{"formula": "C6H12CaO12Zn", "sg": "No. 15", "xc": "r²SCAN+rVV10", "mean Bader charge (Ca) [e]": 1.66, "mean Bader charge (Zn) [e]": 1.46, "mean Bader charge (H) [e]": 0.45, "mean Bader charge (C) [e]": 1.12, "mean Bader charge (O) [e]": -1.27}
{"formula": "Np2P2U3", "sg": "No. 12", "xc": "r2SCAN", "mean Bader charge (U) [e]": 0.73, "mean Bader charge (Np) [e]": 0.30, "mean Bader charge (P) [e]": -1.39}